Calculated properties

Q: What does ωB97X-D3(BJ) give for gaseous MnCp(CO)2(NH3)⁺ (doublet, cation of: amminedicarbonyl(cyclopentadienyl)manganese)?
A: The angle between the Mn–Cp centroid vector and the Mn–N bond is 126 deg.

Q: What does r2SCAN on HSE06 geometries give for Ru on Zr's site in monoclinic ZrO2 (space group P21/c) (charge +2, spin 1, about C1 symmetry) (remark: the ground state is unsure)?
A: The total spin-up minus spin-down population of the O atoms is 0.68 electrons, the total spin-up minus spin-down population of the Ru atoms is 1.30 electrons and the total spin-up minus spin-down population of the Zr atoms is 0.01 electrons.

Q: What does HSE06 ΔSCF give for a Si atom (bonded to 3 O at 1.59 to 1.73 Å and 1 N at 1.68 Å; 1.8 Å from the defect's centre; 1.4 Å into the amorphous Si4O5N2 from the interface) at an N vacancy (charge +1; 1.9 Å into the amorphous Si4O5N2 from the interface) in a stack of Si4O5N2 on Si(001) (remark: atoms' shifts narrowly missed their lab check; one small model of the interface; atoms move off their sites; the frozen core made Si's shifts 12% too large in test molecules; includes this model's interface dipole)?
A: The Si 2p binding energy minus its mean over interior atoms of the silicon without the defect is 4.24 eV.

Task: estimate the harmonic transition-state theory on r2SCAN+rVV10//rev-vdW-DF2 result for the reaction Si3H8* → SiH3SiH2SiH2* + H* on Si-terminated Mo3Si(110) precovered with 14.8 F per nm² (1.35 nm² cell) (remark: the same calculation in rev-vdW-DF2 missed its lab check on clean surfaces' barriers; the layer has a lower arrangement that the search missed; the surface itself rearranges; counts from the reactant's rearranged layer; the top may be too high, as its layer is in a higher form than the reactant's; may include a further rebuilding of the surface; any barrier to entering the layer is left out).
Answer: log10(reaction probability per collision from the gas) at 300 °C, site blocking by the layer ignored -5.6

Q: What does rev-vdW-DF2 give for the band of the Si-O stretch of OH bonded to Si (2 modes per cell) at the reacting site before the step O-Ru(C5H5)* + H2O → O-Ru(OH)* + CpH (earlier: RuCp2 binds at O-H and loses Cp as CpH) on hydroxylated (101) face of α-cristobalite SiO$_{2}$ with 4.9 OH nm⁻² present as single silanols (1.6 nm² cell)?
A: The avg. bond length (stretching bonds) is 1.641 Å.

Task: estimate the DD-RSH-CAM result for Zr on Ga's site in CuAu-ordered GaAlAs2 (space group P-4m2) (an ordered alloy) (remark: less sure for a partly filled d or f shell; a charge may not be stable; this method missed its lab check).
Answer: E$_{CBM}$ - E(0/1-) 0.01 eV

Task: estimate the HSE06+rVV10 on r2SCAN+rVV10 geometries result for Cd adatom on free-standing 1L 1H-WSe$_{2}$ with one top-face Se atom exchanged for O (remark: not checked against measurements).
Answer: penetration barrier from above, relative to the landing site 5.53 eV and through-sheet diffusion barrier from below, starting at the landing site 5.34 eV

Task: estimate the HISS result for a vacancy of P in zinc-blende GaP (space group F-43m) (net spin 1 μB at charge -2 and 0 μB at charge -3) (remark: one charge is never the lowest (negative U); the same atoms are lower as another defect; this method missed its lab check).
Answer: E(2-/3-) - E$_{VBM}$ 1.54 eV and E$_{CBM}$ - E(2-/3-) 1.00 eV

Q: What does PBEsol on r2SCAN geometries give for dissolved Pd in Ni2Si (space group Pnma) (rich limits set by the pure elements or spontaneous vacancies, ignoring other compounds) (remark: not checked against measurements; this route is in doubt)?
A: The Ni-rich equilibrium activation enthalpy of interstitial diffusion, with its most stable site as the zero of energy is 4.40 eV and the Si-rich equilibrium activation enthalpy of interstitial diffusion, with its most stable site as the zero of energy is 5.31 eV.

Task: estimate the r2SCAN+rVV10 on r2SCAN geometries result for cleavage through a sheet of V on Ru sites in the (0001) plane of Ru (space group P63/mmc) (3.95 V per nm² or 1 per 4 primitive cells of the plane, neutral cell, cut between atomic planes 2.13 Å apart) (remark: the same calculation in r2SCAN missed its lab check; r2SCAN probably overstates the clean faces' magnetism).
Answer: E$_{seg}$ per V atom (bulk → relaxed cleavage surface, negative values weaken cohesion) 0.05 eV and relative change in relaxed cleavage energy compared with the pristine crystal 0.5 %

Q: What does LAK on r2SCAN geometries give for an O atom (bonded to 3 Ga; 2.77 Å from the defect) at an O vacancy holding one H (charge +1; as H on metal; the missing O was bonded to 3 Ga; nearest metals Ga at 1.6 Å, Ga at 1.9 Å, Ga at 2.3 Å, Ga at 3.2 Å and Ga at 3.6 Å) in amorphous gallium zinc oxide with an atomic Ga:Zn ratio of 5:1 (remark: such values missed their lab check; a learned potential made the glass; includes a lasting rearrangement of the glass)?
A: The nuclear quadrupole coupling constant C_Q of ¹⁷O is 6.53 MHz.

Q: What does DFT (r2SCAN) give for a Ga atom (bonded to 4 O; 3.98 Å from the defect) at an O vacancy with one H 2.1 Å away (charge +1; as H on metal; the missing O was bonded to 3 Ga; the metals nearest to the vacant site are Ga at 1.9 Å, Ga at 2.2 Å, Ga at 2.4 Å, Zn at 2.6 Å and Zn at 2.7 Å) in amorphous Ga-Zn oxide (Ga:Zn = 1:2) (remark: such values missed their lab check; a learned potential made the glass)?
A: The nuclear quadrupole coupling constant C_Q of ⁷¹Ga is 23.0 MHz and the EFG asymmetry parameter η is 0.34.

Task: estimate the binary-encounter-Bethe (BEB) theory on G0W0 levels//ωB97X-D3(BJ) result for gaseous SiH2(SiMe3) (name: dihydrido(trimethylsilyl)silicon) (remark: not checked against measurements).
Answer: Maxwellian-averaged ionization rate coefficient at an electron temperature of 2 eV 7.1e-16 m³/s, Maxwellian-averaged ionization rate coefficient at an electron temperature of 3 eV 4.9e-15 m³/s, Maxwellian-averaged ionization rate coefficient at an electron temperature of 5 eV 2.9e-14 m³/s and Maxwellian-averaged ionization rate coefficient at an electron temperature of 10 eV 1.4e-13 m³/s

Task: estimate the DFT (r2SCAN) result for a Ga atom (bonded to 4 O; 3.28 Å from the defect) at an O vacancy holding two H (charge +2; as one H on metal and a hydroxyl; the missing O was bonded to 2 Ga and 1 Zn; nearest metals Ga at 1.5 Å, Zn at 2.4 Å, Ga at 2.5 Å, Zn at 3.1 Å and Zn at 3.3 Å) in amorphous gallium zinc oxide with an atomic Ga:Zn ratio of 1:1 (remark: not checked against measurements; a learned potential made the glass; without the cell's charged background, about 0.2 eV higher per unit of positive charge; with the core hole its sign may differ).
Answer: Ga 1s BE shift (initial state only) vs. mean Ga BE of the defect-free film -0.06 eV and defect-induced initial-state shift in the Ga 1s binding energy of the same atom 0.26 eV

Task: estimate the DFT (r2SCAN) result for an O atom (neighbours In at 2.12 Å (which has 5 O), In at 2.13 Å (5 O), In at 2.27 Å (4 O); 4.45 Å from the defect) at an O vacancy holding one H (charge 0; as H on metal; the missing O was bonded to 1 In and 3 Zn; nearest metals Zn at 1.8 Å, Zn at 2.3 Å, Zn at 2.3 Å, In at 3.1 Å and Zn at 3.6 Å) in amorphous multicomponent oxide with In, Ga and Zn cations in a mole ratio of 2:1:2 (remark: a learned potential made the glass; this form is never the stable one in HSE06).
Answer: spin-up minus spin-down s-electron count in the atomic PAW sphere 0.007 electrons and p-orbital spin population in the atom's PAW sphere 0.067 electrons

Task: estimate the LC-ωPBE-D3(BJ)/SMD//B3LYP-D4 result for the aqueous oxidation of the Si-Si bond of Si(SiH3)2(OH)-SiH3 (a cluster model of silicon) by H2O2 (1 further explicit water, etchant at 1 mol/L, an alternative to the lowest path found, one-step oxidation) (remark: this method missed its lab check).
Answer: effective activation Gibbs energy at 25 °C (maximum rise above the lowest preceding minimum, reactants included) 140.7 kJ/mol